monoclinic GeZr2O6 (C2) by MACE-MPA-0+D3(BJ) (machine-learned potential) → formation enthalpy -2.81 eV atom⁻¹
tetragonal GeS2 (I-42d) by PBEsol → formation enthalpy -0.35 eV atom⁻¹; vs observed: GeS2 (phase not stated): formation enthalpy -125.4 kJ/mol (298 K)
rhombohedral ScIn3O6 (scandium indium oxide) (R3) by PBEsol (remark: doubtful: it includes the strain energy of another functional's geometry) → formation enthalpy -2.15 eV atom⁻¹
orthorhombic Mg3CdF8 (magnesium cadmium fluoride) (Pmmm) by LDA → formation enthalpy -3.26 eV atom⁻¹
rhombohedral TaWB2 (tantalum tungsten boride) (R-3m) by rSCAN (remark: doubtful: it includes the strain energy of another functional's geometry) → formation enthalpy -0.47 eV atom⁻¹
tetragonal LiSc intermetallic (P4/nmm), P4/nmm ordering, 50% unlike pairs by LDA (remark: doubtful: it includes the strain energy of another functional's geometry) → formation enthalpy 0.19 eV atom⁻¹
orthorhombic TeMoSe6 (Pmm2) by LDA (remark: doubtful: it includes the strain energy of another functional's geometry) → formation enthalpy 0.30 eV atom⁻¹
tetragonal TaTiAl2 intermetallic (I4/mmm) by PBE → formation enthalpy -0.33 eV atom⁻¹
monoclinic ScGa3O6 (scandium gallium oxide) (Cm) by rSCAN (remark: doubtful: it includes the strain energy of another functional's geometry) → formation enthalpy -2.56 eV atom⁻¹
BSb, sheet by PBEsol+D3(BJ) → formation enthalpy 1.13 eV atom⁻¹
monoclinic LaSc4InN6 (lanthanum scandium indium nitride) (C2/m) by PBE (remark: doubtful: it includes the strain energy of another functional's geometry) → formation enthalpy -1.32 eV atom⁻¹
trigonal Ga3In3N4As2 (P3m1) by PBEsol → formation enthalpy 0.01 eV atom⁻¹
tetragonal NaGaF4 (sodium gallium fluoride) (I-4m2) by PET-MAD-S 1.6 (machine-learned potential) → formation enthalpy -2.84 eV atom⁻¹
tetragonal Sr2ScNbO6 (strontium scandium niobium oxide) (P4/mmm) by AM05 (remark: doubtful: it includes the strain energy of another functional's geometry) → formation enthalpy -3.27 eV atom⁻¹
rhombohedral GeSiN2 (R3m) by PET-MAD-S 1.6+D3(BJ) (machine-learned potential) → formation enthalpy -0.59 eV atom⁻¹
cubic lead titanate by r²SCAN → formation enthalpy -2.52 eV atom⁻¹; vs observed: PbTiO3 (P4mm): formation enthalpy -1195 kJ/mol (298 K)